DFT results

Zn2Si2P2SbAs (C2); HSE06 hybrid DFT; theoretical E$_{g}$ 1.55 eV
HfSnS2Se2 (P-3m1), -1.5% biaxial strain in the (0001) plane, other dimensions held; PBE0; theoretical E$_{g}$ 1.31 eV
Br2 Ca1 H4 Se2 (C2/m); vdW-DF-cx; min. optical phonon freq. at Γ (imag. as negative) -231.1 cm⁻¹
Cl6 Sn1 Zr1 (R-3), +0.8% uniaxial strain along [0001]; DFT-LDA; min. optical phonon freq. at Γ (imag. as negative) 52.75 cm⁻¹